Simulation summary

Compound  System  Theory  Remark  Result
lutetium and niobium co-doped tetragonal-phase HfO₂ (P42/nmc), at 6.25% and 6.25% of cation sites, respectively  zero stress, one Hf₂₈Lu₂Nb₂O₆₄ special quasirandom structure (SQS)  PBEsol  the same calculation in r2SCAN+rVV10 missed its lab check  ΔE relative to the polar Pca2_1 phase 55.9 meV per formula unit
amorphous Si3N4 with 4.3 NH2 and 4.3 NH per nm², carrying the product of Mo(C6H6)2 → Mo(C6H6)* + C6H6  reaction Mo(C6H6)* + H2 → MoH(C6H6·H)*, 1.16 nm² supercell  optB88-vdW//r²SCAN+rVV10  not checked against measurements; a lower path may exist; includes a rearrangement of the surface; its edge-sharing tetrahedra may be unusually reactive; one patch of a glass that a learned potential made; the adsorbed molecule has a nearly broken bond; the precursor's own reaction is doubtful; the slab has a lower form  activation barrier from the adsorbed state 0.85 eV